* Si(110), with one H on each top Si atom, etch step (*Si)(*SiH)SiF2 + H2O(g) → (*Si)SiF2(OH) + *SiH2 (H2O breaking the Si-Si chain bond; once the site has reacted with 1 HF), 1.25 nm² cell: r2SCAN+rVV10 (remark: this method missed its lab check on barriers) activation energy Ea, referenced to the adsorbed state 1.22 eV, transition state energy with respect to the separated reactants 0.98 eV, reverse activation barrier, Ea,rev 1.19 eV
* SiO2(101) surface (α-cristobalite) bearing 4.9 OH/nm² as single silanols, reaction O-H* + Hf(NEtMe)4 → O-Hf(NEtMe)3* + HNEtMe (first ligand exchange), 1.63 nm² cell: r2SCAN+rVV10 (remark: this method missed its lab check on barriers; a barrierless path may exist; a lower path may exist) Ea (relative to the adsorbed state) 0.01 eV, ETS relative to separated reactants -1.24 eV